r²SCAN run on Al2O3 (aluminum(III) oxide) (No. 167), brittle cleavage parallel to the (10-10) crystallographic plane, corundum-type structure, cut between atomic planes 1.15 Å apart, with O outermost on both sides (remark: on a k-mesh that may miss the band edges) finished: calculated band gap (at a rigid opening of 1.05 Å) = 3.80 eV, calculated band gap (at a rigid opening of 1.4 Å) = 2.92 eV, calculated band gap (at a rigid opening of 1.9 Å) = 2.10 eV, calculated band gap (at a rigid opening of 2.6 Å) = 1.58 eV, calculated band gap (at a rigid opening of 3.6 Å) = 1.42 eV
HSE06 on r²SCAN geometries run on Ge (germanium) (No. 227), ordered B-for-Ge substitution (1 per 16 Ge sites), neutral Ge15B cell of symmetry F-43m, in tension along [111], other stresses relaxed (remark: on a coarse k-mesh that may miss the band edges) finished: band gap (from the highest filled to the lowest empty level, so zero if the guest adds carriers, at r2SCAN's highest stress) = 0.00 eV
HSE06 on r²SCAN geometries run on Si (elemental silicon) (No. 227), ordered As-for-Si substitution (1 per 16 Si sites), neutral Si15As cell of symmetry F-43m, in shear on (111) along [11-2], other stresses relaxed (remark: on a coarse k-mesh that may miss the band edges) finished: band gap (from the highest filled to the lowest empty level, so zero if the guest adds carriers, at r2SCAN's highest stress) = 0.00 eV
HSE run on (301)/[010] symmetric tilt GB of rutile SnO2 (remark: from thin grains and few k-points, so it can be tenths of an eV off) finished: calculated band gap = 2.97 eV, highest occupied level relative to the bulk valence band maximum = -0.05 eV, lowest empty level relative to the bulk conduction band minimum = 0.01 eV